the reaction RuCl2(CO)3* → RuCl(CO)3* + Cl* on Ru(0001) precovered with 15.7 Zn per nm² (1.02 nm² cell) was studied in harmonic transition-state theory on optB88-vdW//rev-vdW-DF2 (remark: the same calculation in rev-vdW-DF2 missed its lab check on clean surfaces' barriers; may be too fast, as any rise to the separated fragments isn't counted), where its log10 of the probability of reaction per surface impingement from the gas at 300 °C equals 0.0.
Within harmonic transition-state theory on r²SCAN+rVV10//rev-vdW-DF2, the reaction Mo((CH3)3CN)2Cl2* → Mo((CH3)3CN)Cl2* + (CH3)3CN* on Mo(110) precovered with 3.4 C2H5 per nm² (1.75 nm² cell) (remark: the same calculation in rev-vdW-DF2 missed its lab check on clean surfaces' barriers; may be too fast, as any rise to the separated fragments isn't counted) is found to have a log10 of the probability of reaction per impinging gas molecule at 300 °C, provided the layer does not block it of 0.0.
the reaction Rh(C2H4)2(Cp)* → Rh(C2H4)(Cp)* + C2H4* on Rh(211) precovered with 7.9 NH per nm² (1.78 nm² cell) was studied in harmonic transition-state theory on RPBE//rev-vdW-DF2 (remark: the layer rearranges into a higher form than its reference, and a lower one may exist; any barrier to entering the layer is left out; may be too fast, as any rise to the separated fragments isn't counted), where its log10 of the probability of reaction per impinging gas molecule at 300 °C, provided the layer does not block it equals -33.2.
the reaction Ru(dmbd)(CO)3* → Ru(CH3C(CH2)C(CH2)CH2)(CO)3* + H* on Al-terminated RuAl(100) precovered with 4.3 C2H5 per nm² (1.61 nm² cell, dmbd: 2,3-dimethylbutadiene) was studied in harmonic transition-state theory on RPBE//rev-vdW-DF2 (remark: may be too fast, as any rise to the separated fragments isn't counted), where its log10 of the probability of reaction per impinging gas molecule at 300 °C, provided the layer does not block it equals -42.9.